Simulation summary

Q: What does vdW-DF give for a neutral P vacancy (next to 4 Al) in GaAl3P4 [Amm2] (32-atom cell)?
A: The calculated maximum gap around the Fermi energy is 0.996 eV and the calculated energy gap between occupied and unoccupied states is 0.101 eV.

Q: What does r2SCAN+rVV10 give for a neutral missing chlorine atom (site 2 of 2) in KLaIn<sub>2</sub>Cl<sub>6</sub> [#146] (supercell size: 30 atoms)?
A: The net magnetic moment of the simulation cell (spin only) is 1 μ_B and the maximum local spin moment is 0.142 μ_B.

Q: What does N12 give for RhPdCuAl [#216]?
A: The DOS within ~0.4 eV of E<sub>F</sub> is 0.335 states/eV per atom.

Q: What does r2SCAN give for In2Ga4AlSb7 [Imm2]?
A: The lattice parameter a is 4.427 Å, the b is 31.02 Å and the c lattice constant is 6.253 Å.

Q: What does PBEsol give for the CaIn<sub>3</sub>Bi<sub>2</sub> (001) surface [#15] (8.9 Å slab)?
A: The mean nearest-neighbour (NN) spacing is 3.066 Å, the film thickness measured between the outermost atomic centers is 7.182 Å and the minimum interatomic distance is 2.862 Å.

Task: estimate the HSE03 result for a zinc atom occupying an aluminum lattice site in A15 Mo<sub>3</sub>Al [#223] (site fraction 1/8).
Answer: DOS within ~0.4 eV of E<sub>F</sub> 0.362 states/eV per atom

Q: What does HSE06 give for a (101)-cut slab of BaCaAsF (ca. 8 Å thick, in the ordered crystal's own setting, outermost Ca sites occupied by Cd)?
A: The E<sub>vac</sub> − E<sub>VBM</sub> is 4.39 eV.

Task: estimate the PBEsol+DMFT result for Mo<sub>2</sub>Co<sub>3</sub>Si<sub>4</sub> [#44].
Answer: largest paramagnetic-state d-shell local moment at long times 0.185 μ_B, instantaneous d-shell moment (maximum over sites) 1.764 μ_B and ratio of the quasiparticle effective mass to the band mass 1.177

Q: What does r2SCAN+SOC give for Ga<sub>2</sub>Al<sub>2</sub>N<sub>3</sub>P [#160] (remark: doubtful: it includes the strain energy of another functional's geometry)?
A: The ΔE<sub>f</sub> is -0.79 eV atom⁻¹.

Task: estimate the r2SCAN result for an antimony atom occupying an indium lattice site in InVO<sub>4</sub>-V (site fraction 1/4).
Answer: energy of substitution 1.64 eV

Task: estimate the r2SCAN result for Sr<sub>4</sub>Ni<sub>3</sub>PdIn<sub>4</sub> [#6].
Answer: mean atomic volume 23.7 Å³ per atom

Q: What does r2SCAN give for the Nb<sub>4</sub>GaC<sub>2</sub>P (11-20) surface [#187] (4.8 Å slab)?
A: The surface energy per unit area is 2.45 J/m2.

Task: estimate the r2SCAN+D3(BJ) result for a neutral missing silicon atom in K<sub>2</sub>Mg<sub>2</sub>Si<sub>2</sub>O<sub>7</sub> [#162] (supercell size: 39 atoms).
Answer: net magnetic moment of the simulation cell (spin only) 4 μ_B and maximum local spin moment 0.902 μ_B

Task: estimate the r2SCAN+D3(BJ)-ATM result for Sb substituting for S (site 2 of 2) in 3R-MoS2 [R3m] (1 in 32).
Answer: energy of substitution 2.56 eV

Q: What does PBEsol give for GdCuO<sub>3</sub> [#62]?
A: The ΔE<sub>f</sub> is -2.06 eV atom⁻¹.

Task: estimate the HSE06 result for the (11-20) surface of YIr2O6 [P-31m] (5.2 Å film) (remark: not the ground state).
Answer: E<sub>vac</sub> − E<sub>VBM</sub> 6.11 eV

Q: What does SevenNet-l3i5 (machine-learned potential) give for CaCuBi [#129]?
A: The mean atomic volume is 25.4 Å³ per atom.

Q: What does rVV10 give for B2 VRu [Pm-3m]?
A: The calculated band gap E<sub>g</sub> is 0.00 eV.
In the lab, it shows a band gap of 0 eV (CsCl type, a metal, no gap).

Task: estimate the r2SCAN result for the Ta<sub>2</sub>Nb<sub>5</sub> (110) surface [#139] (6.9 Å slab).
Answer: mean nearest-neighbour (NN) spacing 2.793 Å, film thickness measured between the outermost atomic centers 4.618 Å and minimum interatomic distance 2.769 Å

Q: What does r2SCAN+rVV10 give for the Pd<sub>7</sub>Cu<sub>4</sub>Ga (10-10) surface [#164] (11.0 Å slab)?
A: The surface energy per unit area is 1.98 J/m2.

Task: estimate the PBEsol result for Cu substituting for Cd in Pb2CdSnSe4 [P2/m] (1 in 4).
Answer: calculated energy gap between occupied and unoccupied states 0.000 eV

Task: estimate the HSE06 result for a neutral O vacancy in La2O [P4/mmm] (24-atom cell, La-rich) (remark: doubtful: it includes the strain energy of another functional's geometry).
Answer: formation energy 0.58 eV

Task: estimate the PBEsol result for Hf<sub>2</sub>Cu<sub>2</sub>Ga [#127].
Answer: DOS within ~0.2 eV of E<sub>F</sub> 0.552 states/eV per atom, modulus of rigidity (Hill average) 60.20 GPa, modulus of elasticity (Hill average) 158.5 GPa, c<sub>11</sub> 223.6 GPa, c<sub>12</sub> 77.72 GPa and c<sub>13</sub> 128.4 GPa

Q: What does HISS give for the (100) surface of Mn3Ga2Al2 [C2/m] (8.1 Å film)?
A: The vacuum work function is 4.64 eV.

Q: What does r2SCAN give for a silver atom occupying a ruthenium lattice site in Ti<sub>2</sub>Ru [#123] (site fraction 1/8)?
A: The DOS within ~0.4 eV of E<sub>F</sub> is 0.840 states/eV per atom.

Q: What does PBEsol give for a neutral N-on-C antisite in Hf3C2N [P-3m1] (54-atom cell)?
A: The DOS within ~0.4 eV of E<sub>F</sub> is 0.174 states/eV per atom.

Task: estimate the BEEF-vdW result for Sr2YTaO6 [P21/c] (remark: doubtful: it includes the strain energy of another functional's geometry).
Answer: ΔE<sub>f</sub> -3.27 eV atom⁻¹

Q: What does r2SCAN give for ordered Sc<sub>3</sub>In<sub>0.25</sub>Al<sub>0.75</sub> [#123]?
A: The lattice parameter a is 4.454 Å and the c lattice constant is 17.80 Å.

Q: What does r2SCAN give for the Ba<sub>3</sub>FeSb<sub>2</sub>O<sub>6</sub> (10-10) surface [#164] (5.0 Å slab) (remark: not the ground state)?
A: The surface energy per unit area is 0.66 J/m2.

Task: estimate the r2SCAN+rVV10 result for neutral antisite iron on the cobalt sublattice (14-fold site) in FeCoAl [#156] (36-atom supercell, referenced to the pure elements).
Answer: formation energy 0.46 eV

Task: estimate the r2SCAN+D3(BJ)-ATM+SOC result for a sheet of Sn3S5Se [P31m] (2 layers) (remark: doubtful).
Answer: electron affinity χ 5.04 eV

Task: estimate the r2SCAN result for a neutral Sb-on-Au antisite (site 2 of 2) in Au3In2Sb [C2/m] (36-atom cell, from the pure elements) (remark: doubtful).
Answer: formation energy 1.04 eV